WN in P63mc, (10-10) surface, 10.1 Å film; DFT-r2SCAN; electronic DOS in a window of about ±0.4 eV centered on the Fermi energy 0.580 states/eV per atom
NiPtGe in Pmmn; DFT-PBE; electronic DOS in a window of about ±0.4 eV centered on the Fermi energy 0.504 states/eV per atom
Al$_{3}$CuNiPt in R3m, Fe replacing Ni ($\mathrm{Fe_{Ni}}$), substitution level 1/4; optB86b-vdW; electronic DOS in a window of about ±0.4 eV centered on the Fermi energy 0.550 states/eV per atom; spin polarization near the Fermi level -17.74 %; total spin moment m$_{s}$ of the cell 3.159 Bohr magnetons; largest single-site spin moment (m$_{max}$) 2.791 Bohr magnetons
tetragonal Ni$_{2}$BaAs$_{2}$; DFT-PBEsol; electronic DOS in a window of about ±0.4 eV centered on the Fermi energy 0.751 states/eV per atom
Ga$_{4}$C in R$\bar{3}$m, neutral Li at an interstitial site ($\mathrm{Li_{i}}$), 30 atoms/cell; DFT-PBE; electronic DOS in a window of about ±0.4 eV centered on the Fermi energy 0.241 states/eV per atom
SnSi$_{2}$Ge$_{3}$ in P3m1, Sb replacing Ge ($\mathrm{Sb_{Ge}}$) (site 1 of 3), substitution level 1/12; DFT (LDA); electronic DOS in a window of about ±0.4 eV centered on the Fermi energy 0.165 states/eV per atom
B2 AlNi in Pm$\bar{3}$m, Ga replacing Al ($\mathrm{Ga_{Al}}$), 6.25% Ga-doped; DFT-r2SCAN; electronic DOS in a window of about ±0.4 eV centered on the Fermi energy 0.419 states/eV per atom
Pd3PtGe4 in Pm; DFT (LDA); electronic DOS in a window of about ±0.4 eV centered on the Fermi energy 0.265 states/eV per atom; ΔE$_{mix}$ vs. Pnma PtGe and Pnma PdGe -7.763 meV atom⁻¹